Simulation summary

With GGA-PBEsol, we obtain for Ti4CoNi3Ge4 (I-42m) a volume of 13.6 Å³/atom.